Calculated properties

1. Sr4ZnIn (P4/mmm), (1 1 0)-oriented surface, film thickness 11.2 Å: GGA-PBEsol density of states N(E) averaged over approximately EF ± 0.2 eV 0.842 states/eV per atom
2. GaAlAsSb (Cm), (0 1 0)-oriented surface, film thickness 10.6 Å: GGA-PBEsol (remark: doubtful) density of states N(E) averaged over approximately EF ± 0.2 eV 0.387 states/eV per atom
3. MgYAu2 (P6_3/mmc): r2SCAN+SOC density of states N(E) averaged over approximately EF ± 0.2 eV 0.606 states/eV per atom
4. Hf3Zr2C5 (I4/mmm), (1 1 0)-oriented surface, film thickness 6.9 Å: GGA-PBEsol density of states N(E) averaged over approximately EF ± 0.2 eV 0.189 states/eV per atom
5. VMoN2 (P-6m2): HSE12s density of states N(E) averaged over approximately EF ± 0.2 eV 0.418 states/eV per atom, mean magnitude of the group velocity on the Fermi surface 4.968 10⁵ m/s
6. Ag3Cu (P63/mmc): WC density of states N(E) averaged over approximately EF ± 0.2 eV 0.305 states/eV per atom
7. MgZr2Rh (P4mm), (110) surface, 6.8 Å film: v2-sregTM density of states N(E) averaged over approximately EF ± 0.2 eV 0.952 states/eV per atom
8. TiCoNiZn (F-43m), (1 1 0)-oriented surface, film thickness 4.1 Å: HSE density of states N(E) averaged over approximately EF ± 0.2 eV 0.469 states/eV per atom
9. Sm2CN2O2 (P-3m1): TM density of states N(E) averaged over approximately EF ± 0.2 eV 0.786 states/eV per atom, spin polarization around the Fermi energy 100 %, max. atomic spin moment ms 4.916 Bohr magnetons
10. CaPd2Sn (P6_3/mmc): SCAN+rVV10 density of states N(E) averaged over approximately EF ± 0.2 eV 0.530 states/eV per atom
11. La2PdAl2 (C2/m), (1 1 0)-oriented surface, film thickness 8.4 Å: OFR2 density of states N(E) averaged over approximately EF ± 0.2 eV 0.817 states/eV per atom
12. V3W2Mo3 (Immm), (010) surface, 10.9 Å film: HSE density of states N(E) averaged over approximately EF ± 0.2 eV 0.532 states/eV per atom
13. V3Ru4Zn (R-3m), (11-20) surface, 6.3 Å film: r²SCAN density of states N(E) averaged over approximately EF ± 0.2 eV 0.768 states/eV per atom
14. MnIr3 (Pm-3m), (1 1 1)-oriented surface, film thickness 4.4 Å: BEEF-vdW density of states N(E) averaged over approximately EF ± 0.2 eV 1.127 states/eV per atom, spin polarization around the Fermi energy 33.15 %, max. atomic spin moment ms 3.687 Bohr magnetons
15. Ti2Pd2Sn (R-3m): r2SCAN+SOC density of states N(E) averaged over approximately EF ± 0.2 eV 0.507 states/eV per atom, max. atomic spin moment ms 0.834 Bohr magnetons, highest atom-resolved orbital moment mL in absolute value 0.002 Bohr magnetons
16. Mg2PdAu6 (C2/m), (0 1 0)-oriented surface, film thickness 7.9 Å: LDA (remark: doubtful) density of states N(E) averaged over approximately EF ± 0.2 eV 0.356 states/eV per atom
17. LaYBi2 (R-3m), (11-20)-oriented surface, film thickness 11.3 Å: LDA density of states N(E) averaged over approximately EF ± 0.2 eV 0.405 states/eV per atom
18. MgTaRh2 (P4/mmm), (110) surface, 4.3 Å film: PBEsol+SOC density of states N(E) averaged over approximately EF ± 0.2 eV 0.775 states/eV per atom
19. Rb2NbCl6 (Fm-3m), (1 1 1)-oriented surface, film thickness 11.5 Å: r²SCAN density of states N(E) averaged over approximately EF ± 0.2 eV 1.273 states/eV per atom
20. YCu4 (I4/mmm), (0 0 1)-oriented surface, film thickness 4.4 Å: BEEF-vdW density of states N(E) averaged over approximately EF ± 0.2 eV 0.592 states/eV per atom
21. Sc6Sn2O, thin (0001)-oriented layer, thickness t ≈ 10 Å (ordered-cell indices), Ga substitution at the outermost Sc sites: GGA-PBEsol density of states N(E) averaged over approximately EF ± 0.2 eV 0.662 states/eV per atom
22. Zr4RuRh (P4/mmm), (1 0 1)-oriented surface, film thickness 15.6 Å: optB88-vdW density of states N(E) averaged over approximately EF ± 0.2 eV 0.860 states/eV per atom
23. V2CrMn (Fm-3m), (1 1 0)-oriented surface, film thickness 8.1 Å: GGA-PBEsol density of states N(E) averaged over approximately EF ± 0.2 eV 1.020 states/eV per atom
24. Ir2Pt, thin (010)-oriented layer, ~12 Å thick, outermost Ir replaced by Rh: HSEsol density of states N(E) averaged over approximately EF ± 0.2 eV 0.781 states/eV per atom